formula, space group, functional, result
MgZn2-type KAu2, -, r²SCAN, density 10.51 g/cm^3; energy relative to the most stable decomposition products -1 meV atom⁻¹; cohesive energy Ec 2.90 eV/atom; DOS at EF 0.23 per eV per atom
Sr2GaRuO6, I4/m, r²SCAN, density 6.19 g/cm^3; energy relative to the most stable decomposition products -19 meV atom⁻¹; cohesive energy Ec 5.27 eV/atom
tetragonal Ru5OsAl7, "I4mm, No. 107", r²SCAN, density 8.43 g/cm^3; energy relative to the most stable decomposition products 16 meV atom⁻¹; cohesive energy Ec 5.66 eV/atom; DOS at EF 0.62 per eV per atom
Mg3Hf4Co4Cu3Sb7, R3, r²SCAN, density 8.70 g/cm^3; energy relative to the most stable decomposition products 95 meV atom⁻¹; cohesive energy Ec 4.21 eV/atom
orthorhombic Y7NiPd2, "Cmc2_1, No. 36", r²SCAN, density 5.59 g/cm^3; energy relative to the most stable decomposition products 12 meV atom⁻¹; cohesive energy Ec 4.62 eV/atom; DOS at EF 1.13 per eV per atom
triclinic PbAcBi11Sc10TiO36, "P1, No. 1", r²SCAN, density 7.58 g/cm^3; cohesive energy Ec 5.50 eV/atom
monoclinic Pb2BeSi2O7, "C2/c, No. 15", r²SCAN, density 6.42 g/cm^3; energy relative to the most stable decomposition products 13 meV atom⁻¹; cohesive energy Ec 5.69 eV/atom
orthorhombic Zr14N19, "Cmcm, No. 63", r²SCAN, density 6.35 g/cm^3; energy relative to the most stable decomposition products 72 meV atom⁻¹; cohesive energy Ec 6.89 eV/atom; DOS at EF 0.15 per eV per atom